Compound & Space group & System & Theory & Specific surface energy [J m⁻²] \\
\hline
(100) Mg$_4$NiPt$_3$ surface & I4/mmm & Mg$_4$NiPt$_3$-terminated, with Mg$_4$NiPt$_3$ beneath & r2SCAN & 1.3 \\
(110) CsCl-type AuHo surface & - & AuHo-terminated, with AuHo beneath & r2SCAN & 1.1 \\
(11$\bar{1}$) Ca$_3$Co$_2$O$_6$ surface & C2/c & terminated by 2 Ca, with 2 O beneath & r2SCAN+U & 1.1 \\
(20$\bar{1}$) tantalum trisulphide surface & C2/m & S-terminated, with S and Ta beneath & r2SCAN+rVV10 & 0.4 \\
(110) Ca$_3$CrN$_3$ surface & Cmcm & Ca-terminated, with N and Ca beneath & r2SCAN & 1.4 \\
Ba2Cu(BO3)2 & C2/m & (100) surface, ending in Ba over O & r2SCAN & 0.7 \\
(001) Ge$_2$LaPd surface & Cmcm & Ge2LaPd-terminated, with Ge2LaPd beneath & r2SCAN & 1.0 \\
(110) Ba$_2$MoO$_6$Ta surface & Fm$\bar{3}$m & terminated by 2 O, with Ba$_2$TaMoO$_2$ beneath & r2SCAN+U & 1.7 \\
(01$\bar{1}$2) CaCrF$_6$ surface & R$\bar{3}$ & F-terminated, with 2 F beneath & r2SCAN+U & 0.3 \\
Sr2FeMoO6 & Fm-3m & (111) surface, ending in half a plane of Fe over SrO3 & r2SCAN & 1.2 \\
(11$\bar{2}$0) AgLa$_3$S$_7$Sn surface & P6$_3$ & La-terminated, with S beneath & r2SCAN & 0.8 \\
(100) Ca$_2$Ni$_3$O$_8$ surface & C2/m & Ca-terminated, with 4 O beneath & r2SCAN+U & 1.1 \\
La2CoIrO6 & P21/c & (11-3) surface, ending in O over 3 O & r2SCAN & 1.3 \\
La5Ru2Sn & I4/mcm & (001) surface, ending in half a plane of Sn over 2 La & r2SCAN & 0.8 \\
(100) Ca$_3$Tl surface & Fm$\bar{3}$m & terminated by half a plane of Ca, with CaTl beneath & r2SCAN & 0.4 \\
Cs2H2SiP4O14 & P-1 & (001) surface, ending in Cs over O and O & r2SCAN & 0.2 \\
(120) Rh$_5$Sb$_5$Ta$_4$ surface & I$\bar{4}$ & Rh5Sb5Ta4-terminated, with Rh5Sb5Ta4 beneath & r2SCAN & 1.8 \\
(110) ordered LaAs$_{0.25}$P$_{0.75}$ surface & Cmmm & terminated by half a plane of AsP, with 2 La beneath & r2SCAN+rVV10 & 1.7 \\
(111) CrS$_6$ScY$_2$ surface & P2$_1$/c & S-terminated, with 3 S beneath & r2SCAN & 0.8 \\
(31$\bar{4}$2) B$_6$GaO$_{18}$ScSr$_6$ surface & R$\bar{3}$ & terminated by 2 O, with Sr$_2$B$_3$O$_4$ beneath & r2SCAN & 1.2 \\
(001) α-zirconium monosilicide surface & Pnma & ZrSi-terminated, with ZrSi beneath & r2SCAN & 1.9 \\
SrLaGa3 & Cmcm & (010) surface, ending in Sr over Ga & r2SCAN & 0.3 \\
(100) B19 AuTi martensite surface & - & AuTi-terminated, with AuTi beneath & r2SCAN & 1.7 \\
(110) Bi$_2$FeO$_8$Sb surface & Cmmm & terminated by half a plane of Bi, with 2 O beneath & r2SCAN & 0.6 \\
(10$\bar{2}$) As$_2$Ca surface & P2$_1$/m & As-terminated, with Ca, As and As beneath & r2SCAN & 0.5 \\
(100) Al$_2$AsCuSe$_2$ surface & I$\bar{4}$m2 & Al2AsCuSe2-terminated, with Al2AsCuSe2 beneath & r2SCAN & 0.7 \\
(10$\bar{1}$0) AsPdSr surface & P6$_3$/mmc & terminated by As (out of PdAs), with Pd (out of PdAs) and 2 Sr beneath & r2SCAN & 1.1 \\
(110) Ag$_2$InMg surface & Fm$\bar{3}$m & Ag2InMg-terminated, with Ag2InMg beneath & r2SCAN & 0.8 \\
Al4CO4 & Cmc21 & (110) surface, ending in Al over Al and CO2 & r2SCAN & 2.6 \\
cubic HoCu₄Ag(110) surface & F4̄3m, cubic & terminated by half a plane of Cu over HoCu₂Ag & r2SCAN & 1.7 \\
(001) CaCuSn$_3$ surface & Cmmm & terminated by half a plane of CaSn, with CuSn$_2$ beneath & r2SCAN & 0.8 \\
(10$\bar{1}$1) Bi$_8$Se$_3$ surface & R$\bar{3}$m & Se-terminated, with Bi, Bi and Bi beneath & r2SCAN+rVV10 & 0.6 \\